First-principles data

bare TiN(100) versus amorphous SiO2 with 4.1 OH per nm², initial uptake of bis(ethylbenzene)molybdenum after the inhibitor acetic acid (100 Pa; a full layer wherever it stays), precursor at 10 Pa; transition-state theory on r2SCAN+rVV10 (no better than guessing on published processes) (remark: this method missed its lab check on sticking probabilities; first steps on ideal surfaces, not a film's selectivity; one patch of a glass that a learned potential made; the limits are for a further step that takes 1 s or no time; the slab has a lower form; this approach missed its lab check on selectivity; uptake on SiO2 is rough; uptake on TiN(100) is rough); lower bound on log10 of the TiN(100):SiO$_{2}$ uptake-rate ratio at 150 °C: -19.3; lower bound on log10 of the TiN(100):SiO$_{2}$ uptake-rate ratio at 250 °C: -15.6; upper limit of log10 of the uptake rate on TiN(100) over that on SiO$_{2}$ at 150 °C: -17.6; upper limit of log10 of the uptake rate on TiN(100) over that on SiO$_{2}$ at 250 °C: -14.2